We ran ωB97X-D3(BJ) on gaseous HfCp(NMe2)2 (name: (cyclopentadienyl)bis(dimethylamido)hafnium) and found that its N-Hf-N angle is 114 degrees.